Calculated properties

According to r2SCAN with HSE06 band edges + a polaron self-interaction correction, Al on Hf's site in monoclinic HfO2 [P21/c] (remark: a charge may not be stable; this method missed its lab check on levels) has a ZPL (e⁻ capture at q = 0) of 4.53 eV, a reorganization energy for electron capture by the q = 0 defect of 1.26 eV, an average phonon energy for electron capture in charge state 0 of 50 meV, a lower-bound estimate of the Huang–Rhys parameter S for electron trapping in charge state 0 of 25.2, a classical barrier for nonradiative electron capture in the 0 charge state of 2.13 eV and a 300 K emission peak width (FWHM) for capture of a CBM electron by the 0 charge state of 0.68 eV.

According to rev-vdW-DF2 with spin-orbit coupling, a van der Waals heterostructure of monolayer InSe on polar monolayer Al₂Te₃ (α-In₂Se₃ structure) (1×1 on 1×1 cells, the polar layer strained to fit, the polar layer's dipole away from InSe, which lies on its sixfold side) (remark: not checked against measurements) has a conduction band discontinuity, E_c(InSe) − E_c(polar layer) of 0.227 eV and a conduction-band minimum (CBM) energy of InSe, with the vacuum level below the polar layer set to zero of -3.314 eV.

At the ωB97M-V//ωB97X-D3(BJ) level, the reactant complex of the gas-phase addition MoO2(acac)2 + HCl → MoO(acac)2(OH)Cl (singlet; acac: acetylacetonate) (remark: not checked against measurements) shows an enthalpy relative to the separated reactants at 298 K of -29.7 kJ/mol.

According to rev-vdW-DF2, MoF3 adsorbed on Mo(321) (remark: this method missed its lab check; some starts fell apart, so it may be short-lived) has a surface binding energy of the adsorbate, E_b (negative if bound) of -5.18 eV and a formation energy w.r.t. Mo(s) + HF(g) + H₂(g) of -3.67 eV.

At the r2SCAN level, an O atom (bonded to 2 In and 1 Zn; 2.84 Å from the defect) at an O vacancy (charge 0; the missing O was bonded to 2 In and 1 Ga; nearest metals Ga at 1.7 Å, In at 2.0 Å, In at 2.5 Å, Zn at 2.9 Å and In at 3.0 Å) in amorphous InGaZnO4 (cooled at 270 K/ps) (remark: not checked against measurements; a learned potential made the glass; with the core hole its sign may differ) shows an initial-state ΔBE(O 1s) vs. the O mean in the defect-free film of -0.07 eV and a change in the atom's initial-state O 1s binding energy on introducing the defect of -0.05 eV.

At the HSE06 on r2SCAN+rVV10 geometries level, a freestanding anatase (I41/amd) TiO₂ (001) slab with 4 cation layers (bare) (remark: not checked against measurements; these methods wrongly put other TiO2 phases below rutile) shows an excess energy over the rutile-type (P42/mnm) bulk crystal of 396.2 meV per cation and an E_bulk(parent crystal) − E_bulk(rutile, P42/mnm) of -91.7 meV per cation.

At the rev-vdW-DF2 level, the band of the O-H stretch of OH bonded to two Al (the lower in wavenumber of 2 such; 2 modes per cell) at the reacting site before the step O-H* + Hf(OMe)4 → O-Hf(OMe)3* + MeOH on hydroxylated α-Al2O3(0001), with 15.3 bridging OH per nm² (1.4 nm² cell) (remark: such values missed their lab check in r2SCAN+rVV10) shows a mean harmonic wavenumber weighted by IR intensity of 3672 cm-1.

At the transition-state theory on r2SCAN+rVV10 level, the reaction H2 → H* + H* on amorphous MoO3 with 4.1 OH per nm² (a model of molybdenum's native oxide) (1.46 nm² cell, gas at 10 Pa) (remark: this method missed its lab check on barriers; one patch of a glass that a learned potential made; with estimated vibrations) shows a log10 of the pre-exponential factor for the reaction from the adsorbed state in s⁻¹ at 250 °C of 11.0 and a log10 of the forward rate constant from the adsorbed state (s⁻¹) at 250 °C of -4.8.